DFT results

non-crystalline InGaZnO<sub>4</sub>, O atom (bonded to 3 Ga; 2.98 Å from the defect) at interstitial H (charge -1; as a hydroxyl; nearest metals Ga at 2.4 Å, Ga at 2.5 Å, Zn at 2.8 Å, Ga at 2.9 Å and Ga at 3.1 Å) by r²SCAN (remark: not checked against measurements; a learned potential made the glass; metals trap two of the electrons, and in HSE06 such forms are almost never as stable as charge +1; without the cell's charged background, about 0.2 eV higher per unit of positive charge; with the core hole its sign may differ) => initial-state O 1s binding-energy shift (relative to its element's mean in the defect-free film) 0.22 eV, initial-state O 1s binding-energy shift (relative to the same atom without the defect) 0.09 eV